Computed values

Crystal & Case & Functional & Remark & Distance between the attacked Al and the leaving N [Å] & Al–O distance (attacked atom to the molecule's O) [Å] & O(molecule)–H(transferred) distance [Å] & N(leaving)–H(transferred) distance [Å] \\
\hline
amorphous AlN & reaction Al-N + H2O → Al-OH + H-N of one molecule with one Al-N bond, at one 2.04 Å bond picked for a low transition state, with the attacked Al bonded to 4 N, and the leaving N to 4 Al at angles of 87°, 114° and 116° to the bond, with the molecule beside it, before it reacts & r2SCAN+rVV10 & a learned potential made the glass & 2.05 & 1.93 & 1.00 & 2.65 \\